1. C in place of one Si atom in the top plane of the Co/Si-terminated CoSi2(110) surface, C relaxes off the site: rev-vdW-DF2 C height above the topmost atoms of the clean surface 0.03 Å, off-site displacement of C 0.82 Å, C–Co nearest-neighbour distance 1.83 Å, C–Si nearest-neighbour distance 1.96 Å, Bader charge of the carbon atom -1.05 e, largest host-lattice atomic displacement u_max 1.06 Å
2. adsorbed C atom on the Mo(110) surface, C at its most stable site, 1.8 atoms/nm²: rev-vdW-DF2 C height above the topmost atoms of the clean surface 1.13 Å, C–Mo nearest-neighbour distance 1.98 Å, Bader charge of the carbon atom -1.08 e